Simulation summary

We ran DFT-r2SCAN on an O atom (bonded to 2 Ga and 1 Zn at 1.82 to 1.97 Å) in low-density amorphous InGaZnO$_{4}$ (5.53 g/cm³) (defect-free, quenched sample 1) (remark: such values missed their lab check; a learned potential made the glass) and found that its ¹⁷O quadrupole coupling constant (C_Q) is 5.53 MHz and its quadrupole asymmetry parameter η is 0.55.